4H-silicon carbide, Mg-P pair (MgSi–PSi), S = 1 defect in 4H, Q = +1, occupying two Si_k sites, ~C1 symmetry | r2SCAN on HSE06 geometries (remark: such values missed their lab check; not corrected for spin contamination; D's sign means little) | electron spin dipole-dipole part of the fine-structure parameter D 1413 MHz | magnitude of the zero-field splitting parameter E (spin-spin contribution only) 468 MHz
tetragonal rutile stannic oxide, N-N pair (NO–NO), charge state +2, total spin 1, approximate point group C1 | HSE (remark: such values missed their lab check; not corrected for spin contamination) | electron spin dipole-dipole part of the fine-structure parameter D 17432 MHz | magnitude of the zero-field splitting parameter E (spin-spin contribution only) 287 MHz
wurtzite AlN (P63mc), Sc on Al's site next to interstitial N, charge +1, spin 1, about Cs symmetry | HSE (remark: such values missed their lab check; not corrected for spin contamination; values under 150 MHz may be the supercell's) | electron spin dipole-dipole part of the fine-structure parameter D 21226 MHz | magnitude of the zero-field splitting parameter E (spin-spin contribution only) 15 MHz
monoclinic ZrO2 (P21/c), C on O's site next to Mg on Zr's site, charge 0, spin 1, on the O site with 3 Zr at a mean 2.09 Å, about C1 symmetry | r2SCAN on HSE06 geometries (remark: such values missed their lab check; not corrected for spin contamination; values under 150 MHz may be the supercell's) | electron spin dipole-dipole part of the fine-structure parameter D 16648 MHz | magnitude of the zero-field splitting parameter E (spin-spin contribution only) 140 MHz
silicon (Si), Te-vacancy pair (TeSi–VSi), charge state 0, S = 1, approximately C_3v symmetry | HSE (remark: such values missed their lab check; the ground state is unsure; not corrected for spin contamination) | electron spin dipole-dipole part of the fine-structure parameter D 645 MHz | magnitude of the zero-field splitting parameter E (spin-spin contribution only) 0.00 MHz
diamond (carbon), Mg-O pair (MgC–OC), q = +1, S = 3/2, approximate Cs symmetry | PBEsol on HSE06 geometries (remark: such values missed their lab check; the ground state is unsure; not corrected for spin contamination) | electron spin dipole-dipole part of the fine-structure parameter D -663 MHz | magnitude of the zero-field splitting parameter E (spin-spin contribution only) 171 MHz